First-principles data

monoclinic CrI₂ (chromous iodide) [P2₁] (+4.5% biaxial strain in the (010) plane, other dimensions held) was studied in PET-OMat-S+D3(BJ) (machine-learned potential), where its E_strain equals 23.59 meV per atom and its mean biaxial stress (tension positive) equals 2.404 GPa. trigonal GaAl₂PAs₂ [P3m1] (+2.25% biaxial strain in the (0001) plane, other dimensions held) was studied in PBE, where its E_strain equals 11.64 meV per atom and its mean biaxial stress (tension positive) equals 3.536 GPa. corundum-type gallium sesquioxide (+0.75% uniaxial strain along [1-100]) was studied in GFN1-xTB (tight binding), where its E_strain equals 0.212 meV per atom and its axial stress under uniaxial loading (tensile positive) equals 0.908 GPa. A sheet of Zr2TaNbS4Se4 (+0.75% biaxial strain in its plane) was studied in PBEsol, where its E_strain equals 1.041 meV per atom and its mean normal membrane stress (tension positive) equals 0.725 N/m. Within PET-OMat-S (machine-learned potential), orthorhombic Hf₂NbTi₂C₅ [Imm2] (+1% biaxial strain in the (001) plane) is found to have an E_strain of 3.682 meV per atom and a mean biaxial stress (tension positive) of 5.128 GPa. ilmenite-type manganese metagermanate [R3̄] (+2% uniaxial strain along [0001]) was studied in PET-OMat-S (machine-learned potential), where its E_strain equals 2.703 meV per atom and its axial stress under uniaxial loading (tensile positive) equals 3.951 GPa. Cd4SSe2Te [Pm] (-1% biaxial strain in the (001) plane) was studied in PET-MAD-S 1.6 (machine-learned potential), where its E_strain equals 1.193 meV per atom and its mean biaxial stress (tension positive) equals -0.651 GPa. Within SevenNet-0 (machine-learned potential), WZ indium monoarsenide (+2% biaxial strain in the (0001) plane, other dimensions held) is found to have an E_strain of 6.315 meV per atom and a mean biaxial stress (tension positive) of 1.607 GPa. B3 zinc monoxide (+2% biaxial strain in the (111) plane) was studied in r2SCAN, where its E_strain equals 7.372 meV per atom and its mean biaxial stress (tension positive) equals 5.019 GPa. Within rigid-ion Morse (force field), orthorhombic GeSi₂O₆ [C222] (+2% biaxial strain in the (100) plane) is found to have an E_strain of 7.167 meV per atom and a mean biaxial stress (tension positive) of 3.864 GPa. Within PBE, cubic Al₄SbAs₃ [P4̄3m] (+0.75% biaxial strain in the (001) plane) is found to have an E_strain of 0.826 meV per atom and a mean biaxial stress (tension positive) of 0.717 GPa. Within PBEsol, a 2D sheet of Ge₂Bi₃SbTe₈ (-3% biaxial strain in its plane) is found to have an E_strain of 14.78 meV per atom and a mean normal membrane stress (tension positive) of -3.606 N/m.